Relaxed structures from a DFT study of interstitial H in amorphous In-W oxide (In:W = 5:1)

They can include metastable forms and reference structures, such as a clean host or a free molecule. Learned potentials proposed many of the starting structures, and made any amorphous part.

A periodic cell (HIn50O105W10, charge -1), relaxed in r2SCAN:
166
Lattice="13.1703 0 0 0 13.1703 0 0 0 13.1703" pbc="T T T"
In 9.373 10.703 0.123
In 7.264 4.956 0.161
O 7.408 0.32 0.254
In 1.003 3.884 0.292
In 2.617 6.783 0.381
O 7.333 10.26 0.539
In 6.064 8.631 0.648
O 2.615 13.095 0.573
In 3.191 10.947 0.706
O 0.736 5.932 0.869
O 11.16 5.95 0.871
O 4.528 7.238 0.873
O 5.458 4.378 0.999
In 9.285 7.016 1.047
O 10.202 8.976 0.977
H 9.434 12.193 1.02
In 10.545 3.782 1.121
In 6.226 11.887 1.277
O 7.13 6.971 1.476
O 2.315 3 1.685
O 8.773 4.747 1.715
O 0.33 0.597 1.828
O 12.538 3.646 1.757
In 5.435 2.359 1.918
O 2.142 8.167 1.861
O 4.902 10.175 1.895
O 1.501 10.629 1.891
O 10.392 1.914 2.123
O 7.41 2.277 2.289
O 11.679 10.855 2.304
O 4.835 0.19 2.419
In 5.328 6.027 2.441
O 12.688 8.328 2.424
In 2.626 0.922 2.527
O 3.232 5.303 2.518
In 12.576 6.006 2.527
W 11.037 9.242 2.774
In 8.818 0.865 2.932
O 9.993 7.512 2.966
In 0.205 11.963 2.96
In 12.32 1.948 3.061
O 7.333 12.396 3.111
W 1.361 8.953 3.242
O 9.27 10.176 3.195
O 3.992 2.551 3.435
W 2.415 3.949 3.372
In 8.035 3.837 3.55
O 0.877 4.811 3.724
O 6.095 4.542 3.838
O 1.337 2.246 3.896
In 5.018 9.359 4.034
O 2.979 9.484 4.02
O 5.194 7.295 4.063
O 2.125 12.818 4.111
O 12.489 0.149 4.292
O 0.619 10.38 4.313
O 9.594 12.646 4.322
O 6.921 10.011 4.431
W 8.383 11.11 4.443
In 5.58 12.954 4.37
O 11.87 5.885 4.469
O 1.076 7.644 4.461
O 11.291 9.168 4.541
O 8.564 2.041 4.751
O 11.598 2.828 4.814
In 9.972 6.577 4.785
O 9.086 4.78 5.035
O 3.074 4.193 5.101
In 5.046 3.34 5.187
In 2.539 11.124 5.328
O 4.624 11.329 5.283
O 5.75 1.48 5.541
In 1.005 0.968 5.576
In 12.842 4.323 5.569
O 7.111 12.258 5.837
In 11.069 12.971 5.826
O 9.177 10.667 5.944
In 5.208 6.694 6.048
In 9.881 3.095 6.105
O 9.525 7.892 6.214
O 5.105 8.839 6.375
In 7.599 1.086 6.552
In 1.072 7.654 6.569
In 10.781 9.453 6.649
O 1.141 3.023 6.703
O 11.775 11.243 6.724
O 4.977 4.646 6.828
O 2.024 9.565 6.807
O 1.746 12.382 6.849
O 12.587 0.727 6.917
O 3.121 6.813 6.85
O 7.065 6.404 6.969
In 6.005 10.717 6.973
O 9.686 0.808 7.136
O 0.487 5.712 7.056
In 2.56 4.724 7.152
O 8.105 3.038 7.312
O 11.497 3.853 7.274
In 0.379 10.734 7.548
O 12.617 8.711 7.656
In 6.884 4.554 7.926
In 8.41 7.665 7.904
In 3.725 8.702 7.96
O 3.723 1.305 8.07
O 7.475 9.662 8.052
In 12.837 2.243 8.19
O 6.333 0.437 8.288
O 4.504 10.567 8.627
In 12.022 5.298 8.662
O 10.312 6.684 8.675
O 9.96 9.399 8.745
In 2.34 12.818 8.824
O 5.795 3.016 8.96
O 8.776 11.898 9.112
In 9.959 0.4 9.178
W 5.115 1.414 9.178
O 2.632 4.618 9.238
O 5.202 7.204 9.266
O 1.152 1.202 9.37
O 2.401 8.052 9.397
O 1.178 11.089 9.445
O 11.135 2.01 9.641
In 11.552 8.238 9.581
O 11.68 12.333 9.633
O 13.13 3.637 9.747
O 7.545 5.578 9.675
W 8.364 10.273 9.714
O 13.033 6.603 9.945
O 7.918 8.005 10.009
In 1.941 2.883 10.246
O 10.708 4.552 10.232
O 3.924 12.912 10.218
In 1.91 6.224 10.304
O 6.791 10.694 10.487
In 9.45 6.158 10.589
W 6.356 6.935 10.551
O 3.982 2.364 10.709
In 4.779 10.986 10.747
In 1.651 9.365 10.781
O 12.659 9.677 10.82
O 6.115 0.834 10.884
O 8.872 0.894 11.018
W 12.456 11.505 11.003
W 11.546 3.101 11.151
O 9.309 10.138 11.253
O 10.916 7.457 11.454
O 5.728 5.483 11.574
O 5.915 8.229 11.725
O 0.762 12.238 11.728
O 3.189 10.113 11.891
W 7.448 1.341 11.972
O 12.361 1.696 11.996
O 1.362 7.562 11.969
O 12.663 4.386 12.082
In 3.881 0.636 12.19
O 7.465 3.1 12.235
In 4.461 3.888 12.225
O 2.681 5.039 12.176
O 1.851 2.292 12.286
O 10.186 3.194 12.334
O 11.343 11.643 12.322
O 8.407 6.333 12.354
In 12.508 6.531 12.355
O 4.883 11.945 12.757
In 0.695 0.693 13.004
O 5.064 2.027 13.099

A periodic cell (HIn50O105W10, charge -1), relaxed in HSE06:
166
Lattice="13.1703 0 0 0 13.1703 0 0 0 13.1703" pbc="T T T"
In 9.334 10.655 0.117
O 7.388 0.302 0.236
In 7.271 4.954 0.163
In 0.986 3.886 0.3
In 2.606 6.806 0.359
In 6.052 8.612 0.649
O 7.301 10.246 0.557
O 2.623 13.114 0.573
In 3.192 10.967 0.699
O 0.744 5.926 0.871
O 11.167 5.947 0.894
O 4.502 7.242 0.905
H 9.445 12.171 0.933
O 5.478 4.389 1.01
O 10.185 8.963 0.992
In 10.539 3.766 1.126
In 9.287 6.998 1.073
In 6.213 11.878 1.29
O 7.124 6.961 1.465
O 2.279 3.014 1.709
O 8.777 4.73 1.72
O 0.321 0.593 1.819
O 12.524 3.636 1.754
In 5.441 2.37 1.929
O 2.103 8.155 1.862
O 4.882 10.176 1.883
O 1.51 10.632 1.884
O 10.384 1.906 2.138
O 7.4 2.263 2.325
O 11.675 10.847 2.297
O 4.841 0.181 2.439
O 12.672 8.333 2.431
In 2.633 0.921 2.534
In 5.334 6.028 2.452
In 12.586 5.996 2.524
O 3.268 5.274 2.594
W 11.038 9.246 2.771
In 0.195 11.968 2.945
In 8.818 0.88 2.978
O 9.97 7.533 2.981
In 12.313 1.944 3.061
O 7.34 12.404 3.115
W 1.362 8.97 3.235
O 9.263 10.202 3.187
O 3.987 2.54 3.427
W 2.414 3.932 3.391
In 8.028 3.843 3.55
O 0.887 4.802 3.728
O 6.094 4.527 3.83
O 1.333 2.228 3.904
In 5.01 9.357 4.024
O 2.976 9.488 4.006
O 5.221 7.302 4.073
O 2.107 12.818 4.103
O 12.471 0.145 4.282
O 0.62 10.394 4.289
O 11.868 5.87 4.445
O 6.903 10.033 4.405
W 8.373 11.107 4.433
O 9.57 12.65 4.358
In 5.587 12.948 4.381
O 1.068 7.68 4.454
O 11.272 9.193 4.527
O 8.574 2.061 4.767
O 11.592 2.835 4.809
In 9.988 6.582 4.777
O 9.09 4.796 5.011
O 3.061 4.132 5.13
In 5.046 3.339 5.184
In 2.535 11.136 5.315
O 4.614 11.328 5.277
O 5.772 1.488 5.52
In 0.983 0.963 5.562
In 12.832 4.32 5.563
In 11.065 12.972 5.833
O 9.155 10.624 5.917
O 7.098 12.251 5.855
In 9.877 3.13 6.094
In 5.22 6.705 6.058
O 9.597 7.856 6.248
O 5.095 8.838 6.383
In 7.604 1.095 6.558
In 1.059 7.662 6.551
O 1.11 3.034 6.701
In 10.783 9.466 6.651
O 11.78 11.246 6.721
O 5.014 4.669 6.79
O 2.011 9.573 6.794
O 1.747 12.386 6.844
O 12.578 0.745 6.901
O 3.108 6.819 6.851
O 0.478 5.725 7.018
O 7.07 6.428 6.996
In 6.005 10.698 6.97
In 2.518 4.74 7.14
O 9.67 0.775 7.156
O 8.111 3.054 7.298
O 11.49 3.861 7.269
O 12.624 8.73 7.644
In 0.382 10.745 7.55
In 6.897 4.567 7.917
In 8.436 7.67 7.905
In 3.698 8.722 7.941
O 3.751 1.303 8.074
O 7.483 9.662 8.051
In 12.839 2.246 8.182
O 6.36 0.508 8.324
O 4.509 10.563 8.616
In 12.013 5.289 8.664
O 10.316 6.674 8.697
O 9.958 9.382 8.754
In 2.352 12.841 8.811
O 5.763 3.06 8.947
In 9.971 0.383 9.181
W 5.118 1.457 9.19
O 2.588 4.624 9.22
O 8.804 11.864 9.185
O 1.176 1.228 9.342
O 5.203 7.152 9.302
O 2.444 8.07 9.428
O 1.194 11.114 9.435
In 11.565 8.225 9.569
O 11.71 12.342 9.602
O 11.138 2.001 9.652
O 13.118 3.623 9.744
O 7.561 5.554 9.689
W 8.348 10.243 9.726
O 13.054 6.607 9.882
O 7.906 7.981 9.995
O 10.714 4.543 10.238
O 3.931 12.927 10.22
In 1.937 2.893 10.251
In 1.909 6.239 10.288
O 6.768 10.669 10.467
In 9.466 6.149 10.599
W 6.371 6.895 10.554
O 3.978 2.377 10.713
In 4.769 11.007 10.731
In 1.659 9.371 10.784
O 12.687 9.685 10.774
O 6.118 0.898 10.902
O 8.888 0.881 11.018
W 12.473 11.508 10.966
W 11.563 3.098 11.142
O 9.25 10.064 11.27
O 10.956 7.436 11.436
O 5.766 5.438 11.583
O 5.942 8.162 11.745
O 0.738 12.252 11.739
O 3.185 10.139 11.883
W 7.481 1.327 11.975
O 12.384 1.716 11.991
O 1.349 7.56 11.957
O 12.68 4.398 12.067
In 3.903 0.639 12.194
In 4.447 3.906 12.245
O 2.697 5.07 12.169
O 11.326 11.607 12.237
O 1.836 2.322 12.287
O 7.5 3.061 12.303
O 10.227 3.192 12.336
O 8.457 6.299 12.378
In 12.507 6.517 12.374
O 4.882 11.955 12.755
In 0.709 0.707 13.005
O 4.98 2.066 13.14

A periodic cell (HIn50O105W10, charge -1), relaxed in r2SCAN:
166
Lattice="13.1703 0 0 0 13.1703 0 0 0 13.1703" pbc="T T T"
O 7.445 0.303 0.223
In 7.281 5.001 0.161
In 1.043 3.791 0.26
In 2.65 6.767 0.343
O 2.554 12.989 0.452
O 7.391 10.389 0.642
In 6.115 8.691 0.685
In 3.196 10.896 0.652
O 0.788 5.869 0.824
O 11.187 5.967 0.863
O 4.551 7.276 0.877
In 9.357 10.951 0.942
O 5.47 4.416 0.975
In 9.321 7.063 1
O 10.202 9.028 0.988
In 10.571 3.816 1.093
In 6.157 11.973 1.298
O 7.167 7.032 1.486
H 9.377 12.616 1.632
O 0.327 0.571 1.742
O 2.397 2.972 1.655
O 12.579 3.651 1.743
O 8.787 4.778 1.69
In 5.418 2.418 1.916
O 2.14 8.088 1.874
O 4.919 10.175 1.885
O 1.525 10.573 1.875
O 10.38 2.03 2.181
O 7.397 2.24 2.26
O 11.642 10.833 2.253
O 4.778 0.218 2.385
In 2.574 0.895 2.422
In 5.347 6.06 2.444
O 12.71 8.28 2.405
O 3.264 5.279 2.512
In 12.653 5.901 2.484
W 11.121 9.162 2.776
In 8.833 0.831 2.891
In 0.2 11.938 2.902
In 12.331 1.935 3.027
O 9.985 7.557 2.962
O 9.248 10.247 3.164
O 7.252 12.372 3.177
W 1.429 8.94 3.251
W 2.469 3.92 3.372
O 4.016 2.554 3.468
In 8.07 3.799 3.495
O 0.93 4.788 3.744
O 1.35 2.225 3.841
O 6.124 4.52 3.771
In 5.066 9.371 4.047
O 3.024 9.462 4.014
O 2.118 12.798 4.033
O 5.216 7.302 4.092
O 12.488 0.122 4.25
O 0.628 10.371 4.27
O 11.877 5.84 4.397
O 9.556 12.668 4.404
In 5.543 12.991 4.362
O 1.082 7.652 4.475
O 11.336 9.207 4.533
W 8.386 11.123 4.507
O 6.959 9.965 4.553
O 8.567 2.031 4.719
In 9.986 6.529 4.747
O 11.65 2.791 4.816
O 9.095 4.747 4.999
O 3.106 4.196 5.108
In 5.095 3.375 5.186
O 4.631 11.334 5.245
In 2.539 11.141 5.295
In 1.019 0.965 5.533
O 5.755 1.492 5.544
In 12.865 4.316 5.556
In 11.107 12.955 5.831
O 7.122 12.256 5.87
O 9.227 10.635 5.959
In 9.913 3.073 6.074
In 5.218 6.739 6.1
O 9.605 7.857 6.17
O 5.088 8.867 6.412
In 7.618 1.107 6.515
In 1.116 7.666 6.584
In 10.867 9.425 6.62
O 1.167 3.014 6.686
O 5.026 4.677 6.824
O 2.059 9.597 6.774
O 11.818 11.246 6.783
O 1.794 12.43 6.799
O 12.623 0.714 6.903
O 3.139 6.83 6.908
O 0.505 5.713 7.034
O 7.098 6.448 6.985
In 6.038 10.717 6.956
O 9.714 0.853 7.098
In 2.564 4.729 7.15
O 8.129 3.058 7.293
O 11.524 3.841 7.254
In 0.434 10.753 7.609
O 12.68 8.708 7.654
In 6.929 4.586 7.928
In 8.505 7.66 7.89
In 3.716 8.784 8.016
O 3.789 1.355 8.052
O 7.53 9.687 8.052
In 12.878 2.225 8.181
O 6.409 0.52 8.304
O 9.974 9.302 8.603
In 12.058 5.269 8.654
O 10.352 6.643 8.665
O 4.647 10.594 8.658
In 2.425 12.858 8.774
O 8.767 11.916 8.939
O 5.834 3.079 9.001
In 9.877 0.492 9.147
W 5.161 1.465 9.184
O 2.63 4.658 9.236
O 5.263 7.316 9.315
O 1.208 1.209 9.369
O 2.369 8.168 9.434
O 1.443 11.089 9.367
O 11.162 2.017 9.61
In 11.573 8.207 9.563
W 8.469 10.307 9.62
O 13.146 3.617 9.744
O 7.573 5.636 9.671
O 13.057 6.577 9.945
O 11.409 12.379 9.937
O 8.007 8.061 10.032
O 10.726 4.532 10.219
O 3.995 12.947 10.198
In 1.957 2.913 10.258
In 1.954 6.311 10.275
In 9.483 6.133 10.588
W 6.43 7.022 10.582
O 6.997 10.694 10.593
O 4 2.412 10.704
In 1.533 9.523 10.814
O 12.525 9.685 10.771
In 4.895 11.01 10.755
O 6.122 0.866 10.896
O 9.848 10.336 10.883
O 8.844 0.963 10.972
W 11.555 3.08 11.143
W 11.641 11.286 11.3
O 10.937 7.415 11.457
O 5.762 5.565 11.581
O 6.001 8.317 11.77
O 3.209 10.139 11.846
O 0.101 11.844 11.946
W 7.447 1.375 11.98
O 12.332 1.668 11.994
O 1.371 7.601 11.968
O 12.685 4.343 12.082
In 3.853 0.669 12.167
O 7.443 3.138 12.244
In 4.531 3.921 12.188
O 2.705 5.002 12.15
O 1.82 2.143 12.255
O 10.185 3.199 12.32
O 8.404 6.38 12.333
In 12.56 6.5 12.322
O 10.739 11.801 12.741
O 4.909 11.964 12.735
In 0.613 0.472 12.855
O 5.067 2.03 13.098

A periodic cell (HIn50O105W10, charge -1), relaxed in HSE06:
166
Lattice="13.1703 0 0 0 13.1703 0 0 0 13.1703" pbc="T T T"
O 7.427 0.284 0.198
In 7.293 4.995 0.16
In 1.037 3.799 0.261
In 2.639 6.794 0.324
O 2.554 13.009 0.448
In 3.191 10.918 0.643
In 6.105 8.676 0.688
O 7.368 10.381 0.659
O 0.792 5.869 0.824
O 11.188 5.959 0.874
O 4.532 7.27 0.899
O 5.495 4.425 0.982
In 9.324 7.051 1.024
O 10.185 9.024 1.013
In 9.327 10.934 0.951
In 10.563 3.796 1.093
In 6.141 11.963 1.306
O 7.166 7.028 1.48
H 9.363 12.604 1.63
O 0.327 0.57 1.747
O 2.346 2.983 1.684
O 12.565 3.648 1.737
O 8.79 4.753 1.692
In 5.429 2.431 1.924
O 2.113 8.084 1.874
O 4.903 10.17 1.861
O 1.53 10.579 1.866
O 10.386 2.011 2.179
O 7.392 2.213 2.288
O 11.642 10.827 2.264
O 4.779 0.2 2.4
In 2.582 0.897 2.433
In 5.356 6.057 2.45
O 12.701 8.297 2.415
In 12.65 5.876 2.474
O 3.302 5.247 2.585
W 11.12 9.168 2.781
In 8.841 0.826 2.909
In 0.196 11.943 2.898
In 12.328 1.936 3.031
O 9.982 7.563 2.974
W 1.429 8.956 3.239
O 9.243 10.258 3.171
O 7.25 12.37 3.183
W 2.466 3.904 3.393
O 4.011 2.539 3.453
In 8.067 3.79 3.494
O 0.94 4.779 3.744
O 6.125 4.493 3.756
O 1.346 2.209 3.861
In 5.056 9.365 4.046
O 3.023 9.477 3.992
O 2.103 12.796 4.025
O 5.24 7.304 4.099
O 12.472 0.121 4.246
O 0.634 10.382 4.253
O 11.883 5.829 4.375
O 9.537 12.66 4.426
In 5.551 12.98 4.367
O 1.089 7.687 4.469
O 11.322 9.219 4.528
O 6.94 9.98 4.524
W 8.372 11.119 4.504
O 8.586 2.036 4.722
In 10.005 6.529 4.74
O 11.645 2.801 4.81
O 9.105 4.755 4.969
O 3.093 4.134 5.137
In 5.094 3.37 5.179
O 4.625 11.334 5.245
In 2.539 11.152 5.283
In 0.999 0.955 5.525
O 5.777 1.495 5.516
In 12.854 4.316 5.551
In 11.101 12.957 5.832
O 9.204 10.595 5.936
O 7.115 12.245 5.885
In 9.908 3.096 6.061
In 5.233 6.745 6.107
O 9.67 7.818 6.2
O 5.085 8.865 6.421
In 7.622 1.113 6.511
In 1.11 7.675 6.566
In 10.869 9.434 6.621
O 1.135 3.033 6.687
O 5.072 4.696 6.78
O 2.055 9.603 6.762
O 11.819 11.252 6.78
O 1.794 12.434 6.794
O 12.612 0.73 6.89
O 3.131 6.831 6.904
O 0.494 5.731 7.003
O 7.106 6.472 7.013
In 6.042 10.701 6.961
O 9.703 0.835 7.107
In 2.518 4.746 7.138
O 11.514 3.856 7.248
O 8.13 3.072 7.269
O 12.69 8.727 7.645
In 0.438 10.759 7.596
In 6.944 4.597 7.918
In 8.529 7.667 7.892
In 3.699 8.8 7.999
O 3.804 1.351 8.056
O 7.541 9.687 8.055
In 12.877 2.234 8.168
O 6.418 0.577 8.326
O 9.978 9.298 8.601
In 12.046 5.27 8.652
O 10.359 6.647 8.688
O 4.655 10.584 8.657
In 2.425 12.872 8.77
O 5.802 3.112 8.974
O 8.763 11.904 8.97
In 9.89 0.48 9.14
W 5.158 1.501 9.187
O 2.59 4.665 9.22
O 1.224 1.232 9.337
O 1.445 11.099 9.349
O 5.274 7.277 9.353
O 2.404 8.177 9.451
O 11.166 2.012 9.614
In 11.583 8.21 9.559
W 8.466 10.298 9.626
O 13.137 3.609 9.737
O 7.593 5.614 9.683
O 13.068 6.586 9.896
O 8.007 8.041 10.028
O 11.387 12.365 9.959
O 10.734 4.53 10.223
O 3.998 12.963 10.198
In 1.954 2.918 10.254
In 1.946 6.322 10.258
In 9.501 6.132 10.596
W 6.452 6.988 10.588
O 6.989 10.671 10.584
O 3.997 2.428 10.701
In 4.891 11.034 10.745
In 1.544 9.53 10.796
O 12.535 9.699 10.77
O 6.124 0.932 10.907
O 9.841 10.313 10.871
O 8.865 0.946 10.962
W 11.575 3.081 11.128
W 11.636 11.278 11.31
O 10.972 7.403 11.444
O 5.803 5.523 11.586
O 6.033 8.255 11.793
O 3.196 10.171 11.838
W 7.483 1.357 11.972
O 12.351 1.686 11.982
O 1.363 7.597 11.951
O 0.061 11.884 11.959
O 12.706 4.352 12.063
In 3.859 0.677 12.166
In 4.516 3.939 12.206
O 2.718 5.031 12.152
O 1.807 2.165 12.25
O 7.478 3.093 12.308
O 10.226 3.199 12.315
In 12.561 6.487 12.331
O 8.452 6.349 12.355
O 10.712 11.743 12.74
O 4.905 11.978 12.729
In 0.616 0.495 12.869
O 4.965 2.074 13.14
